First-principles data

- barium lanthanum oxide (BaLa₂O₄) (Cmcm, #63): PET-MAD-S 1.6 (machine-learned potential) mean phonon thermal conductivity κ_ph at a temperature of 300 K 3.684 W/m-K, average κ_L at 300 K (isotopically pure) 3.689 W/m-K